Calculated properties

Crystal & Symmetry & System & Method & Result \\
\hline
TaCaNO2 & I4/mcm & neutral calcium antisite on the tantalum site (Ca(Ta)), 40-atom supercell & r2SCAN & mean radial shift ⟨Δr⟩ of the defect's first neighbours (negative if inward) 0.160 angstrom; maximum change in position of a host atom 0.182 angstrom \\
Ga2Al & P4/mmm & (001) surface, 6.1 Å film & GAM & average DOS within approximately ±0.2 eV of the Fermi level 0.379 states/eV per atom \\
(110)-oriented monoclinic SrV$_2$O$_6$ surface & C2/m & 13.4 Å slab & r2SCAN & mean nearest-neighbor separation 1.785 angstrom; vertical distance between the film's topmost and bottommost nuclei 12.43 angstrom; shortest interatomic distance 1.639 angstrom \\
tetragonal Mg$_4$Y$_5$Ag & P4/mmm & La-for-Y substitution (La$_{\mathrm{Y}}$) (site 3 of 3), substituted fraction x = 1/20 & PET-OMat-S (machine-learned potential) & energy of substitution 0.10 eV \\